{"compound": "ordered Hg0.8Zn0.2S", "space_group": "I-4m2, No. 119", "system": "(100) surface, film thickness 6.1 Å", "method": "HSE12", "conduction band minimum below the vacuum level [eV]": 4.1}
{"compound": "Ca1 Cu1 Te3 Y1", "space_group": "P21/m, No. 11", "system": "(010) surface, film thickness 4.2 Å", "method": "DFT-PBEsol", "conduction band minimum below the vacuum level [eV]": 3.5}
{"compound": "NpO2F2 (neptunyl fluoride)", "space_group": "R-3m, No. 166", "system": "atomically thin sheet, 1 monolayer", "method": "HSE12s", "conduction band minimum below the vacuum level [eV]": 5.9}
{"compound": "Al2 Te5", "space_group": "C2/m, No. 12", "system": "atomically thin sheet, 1 monolayer", "method": "r2SCAN+D3(BJ)", "conduction band minimum below the vacuum level [eV]": 3.6}